Calculated properties

Within MACE-MPA-0 (machine-learned potential), AgCuMgSnTe4 (I-4, tetragonal) (-2% axial strain in the [001] direction) is found to have a volume per atom of 32.5 A^3/atom.